DFT results

[r²SCAN] NiSnBiSb (Pm), 1 + 1 superlattice: ⟨d_NN⟩ for Sb = 2.474 Å, ⟨d_NN⟩ for Bi = 2.579 Å